Calculated properties

- fcc Ir symmetric tilt Σ5 (310)/[001] GB with Mg solute, most stable site, solute coverage of 1 atom per 0.94 nm²: r2SCAN shortest Mg-Ir distance from the solute 2.75 Å, Bader charge of the Mg solute 1.65 e, Voronoi volume of the Mg solute 17.6 Å³